Relaxed structures from a DFT study of a free-standing (001) film of 6 cation layers cut from monoclinic (P21/c) ZrO2; 2×1 cell, bare, doped with 1 Si for Zr per 54 Å² cell

They can include metastable forms, forms that only their symmetry keeps from distorting, and reference structures, such as a clean host or a free molecule. Many lattices were held, and may come from another functional. Learned potentials proposed many of the starting structures, and made any amorphous part.

A film (48 O, 1 Si and 23 Zr atoms), relaxed in r2SCAN+rVV10:
72
Lattice="10.2594 0 0 0 5.2336 0 0 0 29.2" pbc="T T F"
O 9.284 1.521 6.977
O 4.063 4.395 7.035
O 6.928 4.372 7.016
O 1.096 4.129 7.184
Zr 8.096 0.377 8.001
Zr 5.543 3.421 7.989
Zr 0.143 2.715 8.121
Zr 2.602 4.896 8.251
O 1.697 1.524 8.605
O 6.745 1.787 8.581
O 9.033 4.023 9.132
O 3.951 3.652 9.437
O 3.916 0.978 9.564
O 9.179 1.379 9.651
O 1.299 3.867 9.842
O 6.412 4.137 9.751
Zr 2.672 2.334 10.479
Zr 7.655 2.532 10.467
Zr 10.045 5.037 10.824
Zr 4.865 5.023 10.9
O 1.309 1.077 11.333
O 6.413 1.199 11.335
O 8.475 3.953 11.802
O 3.334 3.896 11.924
O 3.746 1.32 12.173
O 8.851 1.356 12.178
O 5.813 4.135 12.604
O 0.607 4.186 12.6
Zr 2.189 0.218 13.128
Zr 7.334 0.266 13.115
Zr 9.586 2.85 13.488
Zr 4.455 2.858 13.525
O 0.936 1.617 13.938
O 6.022 1.555 14.014
O 2.911 3.966 14.508
O 8.028 3.962 14.483
O 3.322 1.301 14.782
O 8.438 1.298 14.777
O 0.173 3.689 15.273
O 5.316 3.708 15.307
Zr 1.769 2.434 15.739
Zr 6.901 2.42 15.766
Zr 9.133 5.006 16.156
Zr 4.047 5.054 16.18
O 0.448 1.077 16.559
O 5.572 1.155 16.73
O 2.492 3.962 17.095
O 7.582 3.914 17.161
O 8.023 1.326 17.361
O 2.87 1.404 17.378
O 10.074 4.088 17.914
O 4.914 4.193 18.013
Zr 1.332 0.264 18.314
Zr 6.43 0.334 18.468
Zr 8.734 2.789 18.742
Zr 3.504 2.92 18.835
O 10.002 1.211 19.291
O 4.735 1.306 19.554
O 2.255 4.299 19.672
O 7.177 1.808 19.763
O 7.675 4.41 19.781
O 2.131 1.625 19.921
O 4.46 3.728 20.724
O 9.61 3.274 20.892
Zr 3.419 0.302 21.066
Zr 0.365 1.497 21.214
Zr 5.883 2.43 21.229
Si 8.377 4.303 21.3
O 9.035 0.431 21.831
O 1.812 0.597 22.223
O 4.877 1.1 22.205
O 7.273 3.563 22.2

A film (48 O, 1 Si and 23 Zr atoms), relaxed in r2SCAN+rVV10:
72
Lattice="10.2594 0 0 0 5.2336 0 0 0 29.3" pbc="T T F"
O 9.134 1.387 7.024
O 6.793 4.239 7.038
O 3.937 4.318 7.074
O 0.985 3.957 7.21
Zr 7.936 0.25 8.044
Zr 5.398 3.302 8.009
Zr 10.251 2.586 8.163
Zr 2.457 4.76 8.292
O 6.575 1.657 8.626
O 1.508 1.36 8.689
O 8.898 3.913 9.143
O 3.796 3.494 9.455
O 3.741 0.829 9.637
O 9.003 1.26 9.709
O 6.262 4.018 9.771
O 1.157 3.743 9.878
Zr 2.51 2.197 10.54
Zr 7.472 2.394 10.517
Zr 9.905 4.908 10.845
Zr 4.708 4.867 10.941
O 1.124 0.985 11.435
O 6.237 1.063 11.4
O 8.353 3.815 11.797
O 3.207 3.726 11.944
O 3.578 1.144 12.254
O 8.684 1.208 12.251
O 5.701 3.935 12.612
O 0.49 4.02 12.6
Zr 2.008 0.083 13.21
Zr 7.193 0.092 13.164
Zr 4.331 2.689 13.55
Zr 9.466 2.709 13.51
O 5.841 1.303 14.124
O 0.757 1.434 14.102
O 7.946 3.832 14.447
O 2.846 3.837 14.487
O 3.146 1.208 14.887
O 8.312 1.184 14.88
O 0.11 3.632 15.238
O 5.215 3.528 15.344
Zr 6.76 2.214 15.846
Zr 1.62 2.366 15.884
Zr 3.965 4.954 16.126
Zr 9.1 4.908 16.174
O 0.404 1.008 16.82
O 5.486 0.933 16.902
O 7.642 3.647 17.02
O 2.306 4.165 16.95
O 2.964 1.614 17.543
O 7.858 1.086 17.553
O 10.049 3.912 17.829
O 4.679 3.942 18.018
Zr 8.723 2.629 18.624
Si 3.664 2.731 18.562
Zr 1.289 5.098 18.589
Zr 6.163 0.211 18.752
O 10.124 1.304 19.42
O 2.434 3.364 19.421
O 4.737 1.853 19.535
O 7.593 4.152 19.535
O 2.276 0.693 20.208
O 7.477 1.558 20.154
O 0.04 4.004 20.401
O 5.261 4.693 20.618
Zr 8.947 0.154 21.042
Zr 1.138 2.318 20.973
Zr 6.528 3.195 21.224
Zr 4 1.017 21.359
O 10.013 1.394 22.081
O 2.711 2.295 22.165
O 7.829 4.224 22.217
O 5.477 1.935 22.276

A film (48 O, 1 Si and 23 Zr atoms), relaxed in r2SCAN+rVV10:
72
Lattice="10.2594 0 0 0 5.2336 0 0 0 29.3" pbc="T T F"
O 9.28 1.423 7.016
O 4.063 4.341 7.026
O 6.94 4.301 6.992
O 1.115 4.007 7.193
Zr 8.071 0.292 8.035
Zr 5.547 3.355 7.958
Zr 0.129 2.629 8.147
Zr 2.601 4.811 8.255
O 6.732 1.727 8.579
O 1.65 1.413 8.673
O 9.045 3.953 9.138
O 3.957 3.565 9.425
O 3.907 0.904 9.538
O 9.154 1.306 9.699
O 6.428 4.103 9.696
O 1.309 3.804 9.865
Zr 2.675 2.255 10.482
Zr 7.637 2.486 10.474
Zr 10.054 4.963 10.847
Zr 4.878 4.966 10.872
O 6.437 1.117 11.314
O 1.286 1.043 11.419
O 8.51 3.871 11.785
O 3.358 3.836 11.907
O 3.763 1.246 12.131
O 8.871 1.258 12.253
O 5.864 4.028 12.522
O 0.635 4.061 12.634
Zr 2.205 0.134 13.129
Zr 7.35 0.161 13.118
Zr 9.643 2.728 13.541
Zr 4.49 2.788 13.485
O 6.076 1.498 13.957
O 0.871 1.379 14.139
O 8.099 3.883 14.439
O 2.921 3.855 14.467
O 3.349 1.222 14.684
O 8.457 1.208 14.893
O 5.361 3.664 15.225
O 0.173 3.545 15.399
Zr 6.904 2.366 15.75
Zr 1.872 2.325 15.811
Zr 4.022 5.028 16.118
Zr 9.177 4.921 16.169
O 5.672 1.036 16.624
O 0.555 0.936 17.043
O 2.479 3.942 16.956
O 7.766 3.748 17.07
O 3.092 1.514 17.258
O 8.014 1.195 17.575
O 4.91 4.187 17.858
O 10.073 4.058 18.099
Si 0.767 0.111 18.487
Zr 6.276 0.321 18.486
Zr 3.371 3.081 18.668
Zr 8.679 2.705 18.847
O 4.858 1.583 19.349
O 2.12 4.894 19.253
O 10.119 1.038 19.565
O 7.224 3.976 19.567
O 7.363 1.36 20.176
O 2.3 2.235 20.198
O 4.433 4.045 20.455
O 9.57 3.435 20.715
Zr 3.437 0.566 20.904
Zr 5.877 2.731 21.049
Zr 8.28 4.941 21.269
Zr 0.586 1.849 21.37
O 4.804 1.459 22.04
O 1.882 0.534 22.103
O 6.971 3.908 22.243
O 9.368 0.947 22.308

A film (48 O, 1 Si and 23 Zr atoms), relaxed in r2SCAN+rVV10:
72
Lattice="10.2594 0 0 0 5.2336 0 0 0 29.3" pbc="T T F"
O 9.216 1.51 7.019
O 6.867 4.375 7.024
O 3.999 4.414 7.059
O 1.046 4.1 7.21
Zr 8.017 0.373 8.038
Zr 5.478 3.43 7.997
Zr 0.072 2.71 8.157
Zr 2.535 4.889 8.282
O 6.667 1.794 8.602
O 1.606 1.501 8.665
O 8.975 4.029 9.146
O 3.887 3.641 9.46
O 3.842 0.974 9.588
O 9.096 1.38 9.701
O 6.355 4.161 9.747
O 1.237 3.866 9.877
Zr 2.603 2.324 10.511
Zr 7.571 2.541 10.49
Zr 4.806 5.024 10.917
Zr 9.98 5.03 10.856
O 1.232 1.088 11.399
O 6.347 1.202 11.364
O 8.438 3.925 11.799
O 3.28 3.889 11.952
O 3.686 1.306 12.196
O 8.79 1.313 12.248
O 5.771 4.12 12.59
O 0.564 4.155 12.635
Zr 2.137 0.2 13.161
Zr 7.257 0.261 13.166
Zr 9.549 2.813 13.505
Zr 4.407 2.854 13.54
O 0.858 1.541 14.035
O 5.986 1.585 14.047
O 8.028 3.951 14.433
O 2.848 3.951 14.55
O 3.284 1.305 14.802
O 8.362 1.302 14.88
O 0.117 3.626 15.337
O 5.28 3.755 15.256
Zr 1.726 2.386 15.805
Zr 6.843 2.508 15.829
Zr 9.126 5.006 16.126
Zr 3.99 5.054 16.196
O 0.432 0.981 16.679
O 5.591 1.168 16.751
O 7.456 4.22 16.961
O 2.439 3.924 17.138
O 2.839 1.321 17.391
O 8.08 1.647 17.566
O 4.922 4.121 17.901
O 9.892 3.869 18.035
Zr 1.314 0.206 18.435
Zr 6.441 0.167 18.413
Si 8.968 2.609 18.637
Zr 3.571 2.866 18.849
O 4.869 1.295 19.439
O 9.976 1.484 19.352
O 7.839 3.315 19.611
O 2.338 4.242 19.701
O 2.21 1.53 19.852
O 7.246 0.646 20.203
O 4.643 3.65 20.596
Zr 3.578 0.267 21.063
Zr 6.138 2.285 21.101
O 0.016 3.683 21.288
Zr 8.484 4.577 21.344
Zr 0.617 1.81 21.371
O 9.299 0.979 22.128
O 5.058 1.059 22.122
O 2.141 0.83 22.272
O 7.196 3.48 22.281

A film (48 O, 1 Si and 23 Zr atoms), relaxed in r2SCAN+rVV10:
72
Lattice="10.2594 0 0 0 5.2336 0 0 0 29.3" pbc="T T F"
O 6.632 4.555 7.02
O 3.738 4.658 7.112
O 8.882 1.679 7.169
O 0.862 4.073 7.277
Zr 5.216 3.623 7.957
Zr 7.661 0.549 8.177
Zr 10.009 2.848 8.302
Zr 2.245 4.991 8.363
O 6.279 1.971 8.739
O 1.162 1.5 8.923
O 8.782 4.314 9.16
O 3.628 3.707 9.477
O 3.517 1.059 9.648
O 6.109 4.411 9.663
O 8.692 1.617 9.882
O 1.012 4.003 9.965
Zr 2.322 2.432 10.59
Zr 7.088 2.721 10.643
Zr 9.73 0.004 10.897
Zr 4.55 5.119 10.93
O 6.105 1.18 11.513
O 0.907 1.355 11.656
O 8.333 3.95 11.768
O 3.129 3.962 12.019
O 3.445 1.339 12.215
O 5.729 3.871 12.299
O 8.571 1.235 12.437
O 0.411 4.251 12.63
Zr 7.081 0.098 13.269
Zr 1.911 0.269 13.256
Zr 9.468 2.802 13.448
Zr 4.296 2.823 13.516
O 5.847 1.466 14.187
O 0.737 1.68 14.31
O 7.808 3.591 14.284
O 2.726 3.983 14.546
O 3.18 1.404 14.775
O 8.386 0.993 15.031
O 5.338 3.907 14.978
O 10.237 4.04 15.272
Zr 4.14 0.008 15.939
Zr 6.817 2.603 15.933
Zr 1.569 2.654 15.958
Si 9.269 5.193 15.998
O 5.608 1.072 16.749
O 8.123 4.34 16.84
O 0.091 0.863 16.914
O 2.953 3.975 17.062
O 2.788 1.375 17.277
O 7.846 1.692 17.57
O 5.583 3.715 17.574
O 0.594 3.373 17.811
Zr 6.789 0.049 18.34
Zr 1.663 5.22 18.363
Zr 3.979 2.777 18.637
Zr 9.355 2.362 18.746
O 5.251 1.201 19.331
O 7.9 3.714 19.412
O 0.164 0.678 19.635
O 2.775 4.117 19.618
O 2.675 1.457 19.812
O 7.839 0.999 20.088
O 5.119 3.718 20.303
O 10.217 3.168 20.628
Zr 4.045 0.216 20.915
Zr 6.524 2.391 20.96
Zr 8.879 4.659 21.123
Zr 1.101 1.547 21.336
O 5.445 1.143 21.986
O 7.603 3.574 22.116
O 2.574 0.533 22.199
O 9.947 0.626 22.28

A film (48 O, 1 Si and 23 Zr atoms), relaxed in r2SCAN+rVV10:
72
Lattice="10.2594 0 0 0 5.2336 0 0 0 29.2" pbc="T T F"
O 6.663 4.499 6.993
O 8.98 1.591 7.071
O 3.789 4.596 7.053
O 0.887 4.1 7.21
Zr 5.25 3.572 7.949
Zr 7.753 0.481 8.089
Zr 10.098 2.794 8.194
Zr 2.308 4.968 8.305
O 6.404 1.934 8.623
O 1.28 1.506 8.793
O 8.777 4.161 9.144
O 3.677 3.717 9.433
O 3.585 1.078 9.612
O 6.158 4.355 9.68
O 8.814 1.51 9.768
O 1.039 3.947 9.872
Zr 7.297 2.703 10.488
Zr 2.359 2.41 10.566
Zr 4.598 5.14 10.897
Zr 9.801 5.14 10.864
O 6.124 1.354 11.425
O 1.034 1.165 11.536
O 8.287 3.985 11.796
O 3.154 3.976 11.898
O 3.464 1.346 12.236
O 8.658 1.322 12.331
O 0.443 4.114 12.52
O 5.659 4.162 12.49
Zr 7.098 0.323 13.186
Zr 1.946 0.138 13.255
Zr 4.332 2.851 13.434
Zr 9.404 2.877 13.51
O 5.902 1.698 14.129
O 0.726 1.545 14.254
O 2.647 3.583 14.323
O 7.911 4.084 14.426
O 3.363 0.879 14.836
O 8.249 1.464 14.925
O 0.166 3.993 15.081
O 5.114 3.944 15.153
Zr 1.568 2.694 15.849
Si 4.24 5.166 15.878
Zr 6.645 2.532 15.986
Zr 9.127 5.216 16.036
O 5.417 0.812 16.65
O 0.236 1.293 16.921
O 3.143 4.409 16.893
O 8.125 3.735 16.967
O 2.745 1.799 17.302
O 7.883 1.183 17.543
O 5.646 3.456 17.643
O 0.509 3.809 17.64
Zr 1.702 0.253 18.262
Zr 9.342 2.558 18.503
Zr 6.56 5.13 18.525
Zr 3.914 2.882 18.596
O 5.141 1.266 19.312
O 7.79 3.6 19.438
O 0.076 0.806 19.512
O 2.74 4.263 19.496
O 2.609 1.593 19.813
O 7.566 0.841 20.215
O 5.179 3.923 20.223
O 10.173 3.26 20.424
Zr 3.913 0.301 20.906
Zr 6.436 2.421 20.96
Zr 8.792 4.652 21.101
Zr 0.943 1.607 21.235
O 5.174 1.368 22.002
O 2.359 0.487 22.099
O 7.591 3.517 22.131
O 9.788 0.715 22.207

A film (48 O, 1 Si and 23 Zr atoms), relaxed in r2SCAN+rVV10:
72
Lattice="10.2594 0 0 0 5.2336 0 0 0 29.2" pbc="T T F"
O 6.569 4.294 7.009
O 3.712 4.368 7.086
O 8.82 1.316 7.158
O 0.919 3.558 7.242
Zr 5.185 3.347 7.976
Zr 7.569 0.247 8.214
Zr 9.955 2.453 8.286
Zr 2.211 4.607 8.323
O 6.28 1.758 8.773
O 0.926 0.957 9.067
O 8.748 3.964 9.091
O 3.576 3.404 9.455
O 3.411 0.758 9.622
O 6.06 4.232 9.657
O 8.645 1.315 9.887
O 0.984 3.59 9.889
Zr 2.298 2.104 10.653
Zr 7.155 2.557 10.669
Zr 9.895 4.983 10.7
Zr 4.462 4.856 10.938
O 5.883 1.137 11.502
O 8.269 4.099 11.692
O 0.803 1.142 11.756
O 3.17 3.534 11.967
O 3.331 0.972 12.239
O 5.771 3.746 12.306
O 8.211 1.599 12.394
O 0.479 3.959 12.428
Zr 7.01 0.101 13.11
Zr 1.721 0.059 13.401
Zr 4.406 2.558 13.427
Zr 9.406 2.832 13.467
O 5.403 0.818 14.162
O 8.409 4.419 14.305
O 0.385 1.406 14.385
O 3.249 4.006 14.483
O 2.972 1.392 14.717
O 8.006 1.709 14.998
O 5.784 3.435 14.994
O 0.6 4.098 14.998
Zr 1.807 2.654 15.818
Zr 4.374 0.062 15.851
Si 6.899 2.585 15.884
Zr 9.321 0.068 16.005
O 5.975 1.458 16.697
O 7.86 3.628 16.762
O 0.475 1.58 16.974
O 2.716 4.097 17.017
O 3.176 1.467 17.213
O 5.193 4.346 17.511
O 8.341 1.006 17.614
O 0.068 4.218 17.62
Zr 1.671 0.307 18.276
Zr 6.637 0.25 18.456
Zr 9.269 2.678 18.516
Zr 3.901 3.092 18.582
O 5.218 1.606 19.293
O 7.765 3.887 19.327
O 0.116 0.981 19.571
O 2.73 4.429 19.596
O 2.584 1.799 19.693
O 7.687 1.242 20.122
O 5.19 4.177 20.176
O 10.165 3.468 20.37
Zr 3.974 0.583 20.844
Zr 6.48 2.741 20.938
Zr 8.876 4.971 20.985
Zr 0.995 1.878 21.213
O 5.279 1.584 21.951
O 7.643 3.879 22.044
O 2.477 0.866 22.082
O 9.876 0.929 22.191
